## OH adsorbed on Mo(321) precovered with 5.4 I per nm², 1.11 nm² cell
rev-vdW-DF2 results
remark: this method missed its lab check on clean surfaces
formation energy ΔEf with respect to gaseous H₂O and H₂: -1.11 eV
ΔE_ads relative to the clean surface (positive = weaker adsorption): 0.70 eV

## Ge dangling bond (backed by two Si and one Ge) with added OH near the interface of SiO2 on relaxed Si0.5Ge0.5(001), located in Si₀.₅Ge₀.₅, interface 1 at a distance of 1.4 Å
hybrid DFT (HSE06) results
remark: one site in one model; the site was built around H, so may be tight; a lower structure may be missing; its depth differs with its charge; not checked against measurements
passivation energy relative to molecular O₂ and H₂, EF at Si₀.₅Ge₀.₅ mid-gap, negative when exothermic: -3.02 eV
energy of passivation by H₂O with release of 1/2 H₂ (exothermic if negative), Fermi level at mid-gap of Si₀.₅Ge₀.₅: -0.40 eV

## bare β-Si3N4(0001), band of the umbrella of CH3 bonded to N (mixed with the antisymmetric deformation of CH3 bonded to N; one mode per cell) at the reacting site after the step SiMe3(NMe2) → SiMe3* + NMe2*, 1.5 nm² cell
DFT-PBEsol results
remark: not checked against measurements; the product may have lower forms
out-of-plane IR intensity per cell: 1.1 km/mol

## Mo interstitial in a-Zr₂Al₂O₇, charge q = +6, EF − E_VBM = Eg/2, mean of the per-cell minimum-energy sites
r2SCAN+rVV10 on r2SCAN geometries results
remark: not checked against measurements; a learned potential made the glass
solution energy relative to bulk Mo: 3.25 eV
E_sol (ref. free Mo atom): -2.74 eV

## splitting of surface-bound TiI₄ into surface-bound TiI₃ and one iodine adatom on the Si termination of C54-TiSi₂(111) precovered with N(CH₃)₂ at an areal density of 3.7 nm⁻², simulation cell of 1.36 nm² in the surface plane
optB88-vdW//rev-vdW-DF2 results
remark: the same calculation in rev-vdW-DF2 missed its lab check on clean surfaces' barriers; the surface itself rearranges; the layer rearranges into a higher form than its reference, and a lower one may exist
activation energy from the adsorbed reactant: 1.46 eV
TS energy vs. gas-phase reactant: 0.45 eV

## zircon-type hafnium silicate, copper dopant on a hafnium site, charge -2, spin 1/2, about C2v symmetry, nucleus: Cu with 4 O at 2.06 to 2.11 Å, part of the defect and with the most spin
r2SCAN on HSE06 geometries results
N↑ − N↓ in the atom's Voronoi cell: 0.779 electrons

## the gas-phase dissociative ionization e⁻ + La(OAc)3 → La(OAc)2⁺ + OAc + 2 e⁻
r2SCAN-D4//ωB97X-D3(BJ) results
remark: not checked against measurements
thermochemical threshold Eth(0 K): 10.44 eV

## rhombohedral perovskite lanthanum aluminate, strontium dopant on a lanthanum site, spin state with total moment 1 μB for defect charge 0 and 0 μB for defect charge -1
hybrid DFT (HSE06) results
remark: such values missed their lab check
ħΩ (charge 0, 0/-1 configuration coordinate): 23 meV
relaxation energy in charge state -1, from the equilibrium geometry of charge state 0: 0.96 eV
Huang–Rhys factor in charge state -1, starting from the geometry of charge state 0: 25
ħΩ (charge -1, 0/-1 configuration coordinate): 30 meV
spectral width of the emission at T = 0 K (e⁻ capture, initial q = 0): 0.53 eV